TM predicts that the Sc-Hf-Ru-Co compound ScHfRuCo [P4mm] has a net spin moment of 0.08 μB/atom. DFT-PBEsol predicts that the Cu-Co-Sn compound CuCo2Sn [P4/mmm] has a net spin moment of 0.30 μB/atom. DFT-HSE06 gives the Fe-Pd-Pt-Ni compound Fe3Pd2Pt2Ni [I4mm] (superlattice, 1/1 stacking) (remark: doubtful: the cells may be in different spin or electronic states, so their differences needn't come from the stated change) a net spin moment of 1.54 μB/atom. OFR2 gives the Pt-Pd-Ni-Ga compound PtPdNiGa [Pmmm] a net spin moment of 0.18 μB/atom. AM05 gives cobalt silicide (CoSi) [Pmmn] a net spin moment of 0.18 μB/atom. r2SCAN+D3(BJ) predicts that manganese sulfide (MnS2) [P63/mmc] (remark: doubtful: it relaxed to a cell whose proportions differ from the given one's by over 8%) has a net spin moment of 1.00 μB/atom. DFT-r2SCAN predicts that RuPtCoNi2Al3 [R3m] (1 + 1 superlattice) has a net spin moment of 0.29 μB/atom. DFT-PBEsol gives the Sc-Os-Ru-Co compound Sc4Os3Ru3Co2 [R-3m] (superlattice, 1/1 stacking) a net spin moment of 0.08 μB/atom. DFT-r2SCAN gives the Mg-Nb-Fe compound MgNbFe2 [Fm-3m] a net spin moment of 1.11 μB/atom. TM predicts that the V-Fe-Ru compound V2FeRu [P4/mmm] (superlattice, 1/1 stacking) has a net spin moment of 0.38 μB/atom. optB86b-vdW gives the Ba-Mg-Co-Pt compound Ba2Mg4CoPt [Amm2] (superlattice, 1/1 stacking) a net spin moment of 0.00 μB/atom. DFT-PBEsol gives MnFePtNi3 [Pmmm] (2 + 2 superlattice) a net spin moment of 1.33 μB/atom. DFT-HSE06 gives ordered PtPdNiAl0.5Ga0.5 [Pmmm] (superlattice, 2/2 stacking) (remark: doubtful: the cell isn't fully relaxed) a net spin moment of 0.23 μB/atom. DFT-PBEsol predicts that the Mn-Fe-Al compound Mn2FeAl [P4/mmm] has a net spin moment of 1.34 μB/atom. DFT-PBEsol predicts that the Cr-Fe-Co-Ru compound CrFeCoRu [Pmm2] (superlattice, 4/4 stacking) (remark: doubtful) has a net spin moment of 0.08 μB/atom. optPBE-vdW predicts that LuScMn2Ru2Ge4 [C222] has a net spin moment of 0.56 μB/atom.